Al(CH3CH(CH2)CH3)3 adsorbed on Al-terminated θ-CuAl2(001) precovered with 1.6 dmap per nm², 1.83 nm² cell, dmap: 1-dimethylamino-2-propoxide; rev-vdW-DF2 (remark: an adsorbed state may be short-lived; only a state on top of the layer, and a chemisorbed one may have been missed; it may split as it lands); longest Al-C bond length within the adsorbate: 2.00 Å; longest C-C bond length within the adsorbate: 1.54 Å
Al(CH3CH(CH2)CH3)2(iPr-amd) adsorbed on Al/Co-terminated CoAl(110), iPr-amd: N,N'-diisopropylacetamidinate; rev-vdW-DF2; longest Al-C bond length within the adsorbate: 2.45 Å; longest C-C bond length within the adsorbate: 1.55 Å; Al-H bond length within the adsorbate: 2.00 Å; C-H bond length within the adsorbate: 1.16 Å; longest C-N bond length within the adsorbate: 1.52 Å; Al-N bond length within the adsorbate: 2.01 Å
Al(C2H5)3 on Al-terminated Al3Ti(110) with 6.4 I atoms per nm² preadsorbed, slab cell with a surface area of 1.4 nm²; rev-vdW-DF2; longest Al-C bond length within the adsorbate: 2.00 Å; C-C bond length within the adsorbate: 1.54 Å
Al(CH3CH(CH2)CH3)3 adsorbed on Al/Ni-terminated NiAl(110) precovered with 1.8 (Cp) per nm², slab cell with a surface area of 1.64 nm²; rev-vdW-DF2 (remark: an adsorbed state may be short-lived); longest Al-C bond length within the adsorbate: 2.01 Å; longest C-C bond length within the adsorbate: 1.55 Å
Al(CH3)3 adsorbed on Al-terminated RuAl(100) precovered with 2.5 acac per nm², 1.61 nm² cell, acac: acetylacetonate; rev-vdW-DF2; longest Al-C bond length within the adsorbate: 2.01 Å